Crystal; Space group; Case; Functional; Result
orthorhombic TlNa2Bi; #59; -; SG4; theoretical E_g^dir 0.351 eV
Sc2FeCo3; R-3m; +0.8% biaxial strain in the (0001) plane; DFT-PBEsol; "E_strained − E_unstrained 0.969 meV atom⁻¹; average in-plane stress (tensile positive) 1.716 GPa"